When hole transport in As2 Ba2 Mg2 O1 in No. 12 is calculated with HSE06 + spin-orbit coupling, the thermopower S with 1e+18 carriers/cm³ at 600 K is 684 μV/K, the thermopower S with 1e+19 carriers/cm³ at 600 K is 486 μV/K, the thermopower S with 1e+20 carriers/cm³ at 600 K is 290 μV/K and the thermopower S with 1e+21 carriers/cm³ at 600 K is 111 μV/K.
When hole transport in Ag1 Se2 Y1 in No. 113 is calculated with HSE06 + spin-orbit coupling, the thermopower S with 1e+18 carriers/cm³ at 600 K is 503 μV/K, the thermopower S with 1e+19 carriers/cm³ at 600 K is 307 μV/K, the thermopower S with 1e+20 carriers/cm³ at 600 K is 134 μV/K and the thermopower S with 1e+21 carriers/cm³ at 600 K is 87 μV/K.
When holes in SrAu2P4 in Fddd is calculated with r2SCAN + spin-orbit coupling (remark: The undoped crystal's own electrons and holes change the coefficient by 10 μV/K or more up to 10¹⁸ per cm³ at 300 K, up to 10¹⁹ at 600 K and up to 10²⁰ at 900 K, and the second set's often at heavier doping and lower temperature too. Those values hang on the gap, and on giving electrons and holes the same relaxation time. r2SCAN usually makes a gap too narrow. HSE06 gives these bands a gap of 0.45 eV), the thermopower S with 1e+18 carriers/cm³ at 600 K is 87 μV/K, the thermopower S with 1e+19 carriers/cm³ at 600 K is 184 μV/K, the thermopower S with 1e+20 carriers/cm³ at 600 K is 180 μV/K and the thermopower S with 1e+21 carriers/cm³ at 600 K is 34 μV/K.
When hole transport in magnesium metaphosphate in No. 15 is calculated with HSE06 + spin-orbit coupling, the thermopower S with 1e+18 carriers/cm³ at 600 K is 759 μV/K, the thermopower S with 1e+19 carriers/cm³ at 600 K is 560 μV/K, the thermopower S with 1e+20 carriers/cm³ at 600 K is 361 μV/K and the thermopower S with 1e+21 carriers/cm³ at 600 K is 159 μV/K.
When electron transport in Al2 Mg2 S3 Te2 in No. 164 is calculated with r2SCAN + spin-orbit coupling, the thermopower S with 1e+18 carriers/cm³ at 600 K is -602 μV/K, the thermopower S with 1e+19 carriers/cm³ at 600 K is -404 μV/K, the thermopower S with 1e+20 carriers/cm³ at 600 K is -216 μV/K and the thermopower S with 1e+21 carriers/cm³ at 600 K is -73 μV/K.
We ran r2SCAN + spin-orbit coupling on electron transport in orthorhombic distrontium silicide in No. 62 (remark: The undoped crystal's own electrons and holes change the coefficient by 10 μV/K or more up to 10¹⁹ per cm³ at 900 K, and the second set's often at heavier doping and lower temperature too. Those values hang on the gap, and on giving electrons and holes the same relaxation time. r2SCAN usually makes a gap too narrow. HSE06 gives these bands a gap of 0.83 eV) and found that its thermopower S with 1e+18 carriers/cm³ at 600 K is -440 μV/K, its thermopower S with 1e+19 carriers/cm³ at 600 K is -256 μV/K, its thermopower S with 1e+20 carriers/cm³ at 600 K is -108 μV/K and its thermopower S with 1e+21 carriers/cm³ at 600 K is -80 μV/K.
When hole transport in Al4 C4 Si1 in No. 186 is calculated with r2SCAN + spin-orbit coupling, the thermopower S with 1e+18 carriers/cm³ at 600 K is 740 μV/K, the thermopower S with 1e+19 carriers/cm³ at 600 K is 542 μV/K, the thermopower S with 1e+20 carriers/cm³ at 600 K is 343 μV/K and the thermopower S with 1e+21 carriers/cm³ at 600 K is 140 μV/K.
We ran HSE06 + spin-orbit coupling on electron transport in Ba5 F2 N4 Zr1 in No. 38 and found that its thermopower S with 1e+18 carriers/cm³ at 600 K is -519 μV/K, its thermopower S with 1e+19 carriers/cm³ at 600 K is -323 μV/K, its thermopower S with 1e+20 carriers/cm³ at 600 K is -145 μV/K and its thermopower S with 1e+21 carriers/cm³ at 600 K is -42 μV/K.
When hole transport in antiperovskite lithium oxybromide in No. 221 is calculated with r2SCAN + spin-orbit coupling, the thermopower S with 1e+18 carriers/cm³ at 600 K is 800 μV/K, the thermopower S with 1e+19 carriers/cm³ at 600 K is 602 μV/K, the thermopower S with 1e+20 carriers/cm³ at 600 K is 405 μV/K and the thermopower S with 1e+21 carriers/cm³ at 600 K is 219 μV/K.
We ran r2SCAN + spin-orbit coupling on hole transport in F1 O4 V1 Zr1 in No. 12 (remark: The holes are so heavy that they may hop rather than move in bands, which the calculation assumes) and found that its thermopower S with 1e+18 carriers/cm³ at 600 K is 799 μV/K, its thermopower S with 1e+19 carriers/cm³ at 600 K is 601 μV/K, its thermopower S with 1e+20 carriers/cm³ at 600 K is 402 μV/K and its thermopower S with 1e+21 carriers/cm³ at 600 K is 199 μV/K.
When hole transport in Cu1 Na1 S3 Ti1 in No. 62 is calculated with HSE06 + spin-orbit coupling, the thermopower S with 1e+18 carriers/cm³ at 600 K is 628 μV/K, the thermopower S with 1e+19 carriers/cm³ at 600 K is 430 μV/K, the thermopower S with 1e+20 carriers/cm³ at 600 K is 234 μV/K and the thermopower S with 1e+21 carriers/cm³ at 600 K is 61 μV/K.
We ran HSE06 + spin-orbit coupling on hole transport in hafnium nitride chloride in No. 166 and found that its thermopower S with 1e+18 carriers/cm³ at 600 K is 593 μV/K, its thermopower S with 1e+19 carriers/cm³ at 600 K is 396 μV/K, its thermopower S with 1e+20 carriers/cm³ at 600 K is 207 μV/K and its thermopower S with 1e+21 carriers/cm³ at 600 K is 73 μV/K.